Calculated properties

compound; space group; case; theory; remark; result
a-Si3N4 with 4.3 NH2/nm² and 4.3 NH/nm²; -; reaction N-H* + hexyne → N-(hexyne·H)* (hexyne = 3-hexyne), surface cell area 1.16 nm², p = 10 Pa; transition-state theory on optB88-vdW//r2SCAN+rVV10; "r2SCAN+rVV10 missed its lab check on sticking probabilities; its edge-sharing tetrahedra may be unusually reactive; one patch of a glass that a learned potential made; the slab has a lower form"; "log10 of the site-normalized net reaction rate in s⁻¹ at 150 °C, with competing channels neglected -14.1; log10 of the site-normalized net reaction rate in s⁻¹ at 250 °C, with competing channels neglected -11.7; log10 of the site-normalized net reaction rate in s⁻¹ at 350 °C, with competing channels neglected -10.1; log10 of the site-normalized net reaction rate in s⁻¹ at 450 °C, with competing channels neglected -8.9"
reaction Ru(C6H6)(chd)* → Ru(cyclo[CCHCHCHCHCH])(chd)* + H* on Ru(0001) precovered with 7.5 H per nm²; -; 1.59 nm² cell, chd: 1,3-cyclohexadiene; harmonic transition-state theory on r2SCAN+rVV10//rev-vdW-DF2; "the same calculation in rev-vdW-DF2 missed its lab check on clean surfaces' barriers; any barrier to entering the layer is left out; may be too fast, as any rise to the separated fragments isn't counted"; log10 of the reactive sticking coefficient at 300 °C, neglecting site blocking by the layer 0.0
monoclinic HfO2; P2_1/c; (C(O) + V(O)) complex, charge +1, spin 1/2, on the O site with 4 Hf at a mean 2.20 Å and the O site with 3 Hf at a mean 2.08 Å, about C1 symmetry, nucleus: Hf with 6 O at 2.05 to 2.23 Å and 1 C at 2.34 Å, 2.34 Å from the atom with the most spin; r2SCAN on HSE06 geometries; this charge is never the stable one; spin-up minus spin-down electron count in the atom's Voronoi cell 0.047 electrons
scandium–technetium neutral-atom pair in isolation; -; lowest state found, impact parameter b = 0, vs. Ecm; scalar-relativistic CCSD(T); not checked against measurements; "minimum approach distance at an energy of 3 eV 1.551 Å; minimum approach distance at an energy of 10 eV 1.413 Å; minimum approach distance at an energy of 30 eV 1.239 Å; minimum approach distance at an energy of 100 eV 1.009 Å; minimum approach distance at an energy of 300 eV 0.801 Å; minimum approach distance at an energy of 1000 eV 0.579 Å"
amorphous Al2O3 with 7.2 OH per nm², carrying the product of Mo(cht)(CO)3 → Mo(cht)(CO)2* + CO; -; H2 adsorbed, surface cell area 1.11 nm², p = 10 Pa; transition-state theory on optB88-vdW//r2SCAN+rVV10; "not checked against measurements; one patch of a glass that a learned potential made; the slab has a lower form"; log10 θ_mol,eq (fractional, non-reactive) at 250 °C -7.4
Si3Ge:P (space group P-4m2, 12.5% of Ge sites, [P] = 1.5×10²¹ cm⁻³); -; ordered alloy, neutral dopants in a periodic supercell, undoped r2SCAN lattice parameters, without SOC; LAK on r2SCAN geometries; "not checked against measurements; the sampled k-points may miss some valleys"; EF relative to the CB edge 0.494 eV
amorphous In-Ga-Zn oxide (In:Ga:Zn = 1:3:2); -; "In atom (bonded to 4 O; 2.52 Å from the defect) at interstitial H (charge -1; as H on metal; nearest metals Ga at 1.5 Å, Zn at 2.5 Å, In at 2.5 Å, Ga at 3.0 Å and Zn at 3.4 Å)"; LAK on r2SCAN geometries; "such values missed their lab check, which had only other elements; a learned potential made the glass; usually not the lowest form at this charge"; ¹¹⁵In nuclear quadrupole coupling constant (C_Q) 228 MHz
gas-phase dissociation BF3(NHMe2) → BF2(NHMe2) + F; -; -; CCSD(T)//ωB97X-D3(BJ); not checked against measurements; BDE(0 K) 7.42 eV
hydrogenated amorphous silicon nitride (SiN:H) with 20% H (modelled as Si44N62H26); -; reaction Si-N + NH3 → Si-NH2 + H-N of one molecule with one Si-N bond, at one 1.79 Å bond picked for a low transition state and for a low product, with the attacked Si bonded to 1 H and 3 N, and the leaving N to 1 H and 2 Si at angles of 109° and 136° to the bond; r2SCAN on r2SCAN+rVV10 geometries; "not checked against measurements; the glass is a bond-switching model; includes a lasting rearrangement of the glass"; energy of the unreacted molecule adjacent to the bond vs. the isolated molecule and guest-free glass -0.22 eV
(Zn, Hf)-codoped w-GaN with Zn on 16.7% and Hf on 16.7% of cation sites; -; (0001) film, in-plane biaxial strain -2%, a single quasi-random Ga32Zn8Hf8N48 configuration; LDA; not checked against measurements; "a 3.165 Å; c-axis lattice parameter 5.260 Å"
unimolecular decomposition of the isolated Ge(OH)2 cation to Ge(OH) + OH⁺; -; -; ωB97M-V//ωB97X-D3(BJ); not checked against measurements; ΔE_diss(0 K) 7.78 eV
surface reaction SiI3N(C(CH3)(NCH(CH3)2))(CH(CH3)2)(ads) → SiI2N(C(CH3)(NCH(CH3)2))(CH(CH3)2)(ads) + I(ads) on NiSi2(111) (Si termination); -; -; r2SCAN+rVV10//rev-vdW-DF2; "not checked against measurements; a lower, chelated state may have been missed"; reaction energy for separately adsorbed reactants and products -1.76 eV
2×1-reconstructed Si(100) slab with both atoms of every dimer singly Cl-terminated; -; "Cl atom (in Cl2MoO2; bonded to Mo; one of 2 alike) of reacted MoO2Cl2 (turned into Cl3MoO2 (with Cl from the slab, on Si)), adsorption density 0.85 nm⁻²"; r2SCAN+rVV10; other products may be lower; "d_Cl-Mo 2.29 Å; height relative to the topmost heavy atom of the surface before adsorption 2.3 Å"
aqueous conversion of [MoO3F(H2O)]⁻ (distorted trigonal bipyramidal, singlet) to [MoO2F(OH)2]⁻ (square pyramidal, singlet); -; water in the balanced reaction taken as liquid; ωB97M-V/SMD//B3LYP-D4 with no outer waters; not checked against measurements; ΔG°(25 °C) 5.9 kJ mol⁻¹
GeAsSe; Pnna; point defect O(Se); HSE06; this charge state isn't settled; "distance between O and its nearest neighbor Ge in the 0 charge state 1.80 Å; oxygen displacement from the lattice site in the 0 charge state 0.72 Å; distance between O and its nearest neighbor Ge in the -2 charge state 1.81 Å; oxygen displacement from the lattice site in the -2 charge state 0.80 Å"
bare Co(0001); -; "reaction Hf(NMe2)4 → Hf(NMe2)3* + NMe2* (Hf(NMe2)4 = tetrakis(dimethylamido)hafnium) at a full inhibitor layer of (dimethylamino)trimethylsilane (bound by SiMe3(NMe2) → SiC5H14N* + ½ H2; 2.0 per nm²), less one molecule per cell,, 1.47 nm² cell"; optB88-vdW//r2SCAN+rVV10; "not checked against measurements; the inhibitors move aside, over an unknown barrier"; reaction energy before product desorption, relative to the separated reactants -1.86 eV
FeI(CO)4⁻(g) → Fe(CO)4(g) + I⁻(g); -; -; ωB97M-V//ωB97X-D3(BJ); "not checked against measurements; the double hybrid and the other functionals disagree; a ground state's spin is unsure"; ΔE_diss(0 K) 1.66 eV
reaction Pt(CH3)3Cp(g) + 2 H2(g) → Pt(s) + CpH(g) + 3 CH4(g); -; -; CCSD(T) with measured sublimation enthalpies; -; heat of reaction at 298 K (ΔH) -3.32 eV
amorphous In-Ga-Zn oxide (In:Ga:Zn = 1:3:6); -; "O atom (bonded to 4 Zn; 3.84 Å from the defect) at interstitial H (charge +1; as a hydroxyl; nearest metals Zn at 2.5 Å, Zn at 2.7 Å, In at 2.7 Å, Zn at 2.7 Å and Ga at 2.8 Å)"; r²SCAN; "not checked against measurements; a learned potential made the glass; includes a lasting rearrangement of the glass; without the cell's charged background, about 0.2 eV higher per unit of positive charge; with the core hole its sign may differ"; "initial-state oxygen 1s core-electron binding energy minus its mean value in the film without defects 0.36 eV; O 1s binding energy shift without final-state effects, relative to the same atom in the absence of the defect -0.07 eV"
bare tungsten(110); -; "reaction MoCl5 → MoCl5* (between the inhibitors) at a full inhibitor layer of hexanethiol (bound by HexSH → C6H13S* + ½ H2; 6.1 per nm²), less one molecule per cell,, surface cell area 1.48 nm², p = 10 Pa"; transition-state theory on rev-vdW-DF2//r2SCAN+rVV10; "not checked against measurements; each molecule is taken to wait as the bound ion; from a constrained structure, not a true saddle; the adsorbed precursor is ionized, so this holds only at about one per cell; the inhibitors move aside, over an unknown barrier; the reference layer relaxed to a lower form; the top may be a constrained point on the way into the layer; with estimated vibrations"; "log10 of the site-normalized net reaction rate in s⁻¹ at 250 °C, with competing channels neglected -2.7; log10 of the site-normalized net reaction rate in s⁻¹ at 400 °C, with competing channels neglected -1.8; log10 of the site-normalized net reaction rate in s⁻¹ at 550 °C, with competing channels neglected -1.6"
surface reaction CH3CHCH(ads) → CH3CCH(ads) + H(ads) on C49-TiSi2(021) with Si termination (lattice parameters a < c < b); -; -; rev-vdW-DF2; this method missed its lab check; activation energy (Ea) relative to the adsorbed reactant state 0.96 eV
Pb-doped monoclinic HfO2 (P21/c) with Pb on 9.38% of cation sites and charge-compensating vacancies on 4.69% of O sites; -; 0 GPa, Hf29Pb3O61 quasirandom supercell, single configuration; r²SCAN; not checked against measurements; "shortest pseudocubic lattice parameter 5.086 Å; intermediate-length cell edge in the pseudocubic setting 5.230 Å; longest pseudocubic lattice parameter 5.312 Å"
β-Ga2O3; C2/m; point defect Co(i); DD-RSH-CAM; "a lower state may be missing; the carriers may be the host's own; a charge may not be stable; a further charge may be stable; this method missed its lab check"; highest thermodynamically stable charge state 5 e
the gas-phase ion-pair formation e⁻ + AlCl(OMe) → AlCl⁻ + OCH3⁺ (rearranged) + e⁻; -; -; B2GP-PLYP-D3(BJ)//ωB97X-D3(BJ); not checked against measurements; minimum energy thermochemically required for the reaction at 0 K 9.95 eV